r2SCAN on r2SCAN+rVV10 geometries run on Si(100)-(2×1), with one OH and one H on each dimer, and every OH on the same side of the row, surface Si atom (bonded to H and 2 Si, and to C of the adsorbate; 1.4 Å below the adsorbate-free surface's top heavy atom) beside reacted HCOOH (inserted into a surface Si-Si bond), coverage 0.85 per nm² (remark: other products may be lower) finished: Bader charge on Si in the ground state = 1.25 e, Bader charge on core-ionised Si, counting the hole's positive charge = -0.01 e
r²SCAN run on 4H-silicon carbide [P6₃mc], zinc dopant on a silicon site, 4H polytype, charge -2, on the Si site with 4 C at 1.89 to 1.90 Å, atom: Si with 4 C at 1.82 to 1.91 Å, 3.1 Å from the defect finished: ground-state Bader charge of Si = 2.78 e, defect-induced change in the Bader charge on silicon = 0.02 e
r²SCAN run on Si2N2O [Cmc21], C on N's site, charge -1 finished: Si Bader charge averaged over 3 atoms located 1.7 Å from the center of the defect = 3.05 e, O Bader charge averaged over 2 atoms located 2.8 Å from the center of the defect = -1.65 e, Bader charge of one N atom 2.8 Å from the defect center = -2.31 e, Bader charge of one O atom 2.9 Å from the defect center = -1.64 e, N Bader charge averaged over 5 atoms located 2.9 Å from the center of the defect = -2.31 e, Bader charge of one Si atom 3.1 Å from the defect center = 3.12 e
r2SCAN on r2SCAN+rVV10 geometries run on adsorbate-free (111) surface of CoSi₂ with Si/Co/Si as its top three atomic layers, Si atom (bonded to 4 O, and to Co of the surface) of intact adsorbed Si(OEt)4, at a coverage of 0.91/nm² finished: Bader charge on Si in the ground state = 2.44 e, Bader charge on core-ionised Si, counting the hole's positive charge = 2.16 e, Bader electrons gained by the adsorbate upon core-hole creation (overestimates the charge transfer) = 0.87
r²SCAN run on HfSiO4 [I41/amd], Ge on Hf's site, charge 0, atom: Si with 4 O at 1.60 to 1.64 Å, 3.3 Å from the defect finished: ground-state Bader charge of Si = 3.22 e, defect-induced change in the Bader charge on silicon = 0.01 e
r2SCAN on r2SCAN+rVV10 geometries run on α-cristobalite SiO₂(101) slab terminated by 2.4 Me3SiO and 2.4 OH groups per nm² of surface, surface Si atom (bonded to O and 2 C, and to F of the adsorbate; 1.4 Å below the adsorbate-free surface's top heavy atom; one of 2 alike) beside reacted ClF3 (split into CH3Cl (with CH3 from the slab, with no bond to the surface), CH3F (with CH3 from the slab, with no bond to the surface) and 2 × F (on Si)), at a coverage of 0.61/nm² (remark: one of several forms of this termination; other products may be lower) finished: Bader charge on Si in the ground state = 3.02 e, Bader charge on core-ionised Si, counting the hole's positive charge = 2.57 e
r2SCAN on r2SCAN+rVV10 geometries run on clean α-Al₂O₃(0001) slab, Si atom (bonded to 3 H and N) of intact adsorbed SiH3(NiPr2), at a coverage of 0.73/nm² (remark: at best metastable, as a reacted form is lower) finished: Bader charge on Si in the ground state = 2.71 e, Bader charge on core-ionised Si, counting the hole's positive charge = 1.94 e, Bader electrons gained by the adsorbate upon core-hole creation (overestimates the charge transfer) = 0.11
r²SCAN run on monoclinic zirconia, pair made of a silicon dopant on a zirconium site and the oxygen self-interstitial, charge 0, atom: Si with 5 O at 1.66 to 1.80 Å, part of the defect finished: ground-state Bader charge of Si = 3.18 e